DFT results

[HSE06 hybrid DFT] CaFeV(P₂O₇)₂ (P1): maximum absolute local magnetic moment on Fe (atomic-sphere integration) = 3.40 μB, maximum absolute local magnetic moment on V (atomic-sphere integration) = 0.79 μB